Calculated properties

Crystal; Symmetry; Case; Method; min. E_g^dir (G0W0, r2SCAN start) [eV]; Difference between the direct and fundamental band gaps (G0W0 from r2SCAN) [eV]
cubic potassium hexafluoroniobate; Fm-3m; -; G₀W₀@r²SCAN; 10.76; 0.00
hexagonal lithium arsenide; P63/mmc; -; G₀W₀@r²SCAN; 3.01; 1.24
trigonal Br6 Ga2 Hf1; P-31m; -; G₀W₀@r²SCAN; 3.89; 0.03
hexagonal H1 Sc1 Te1; P-6m2; start: r²SCAN; G₀W₀@r²SCAN; 1.46; 0.04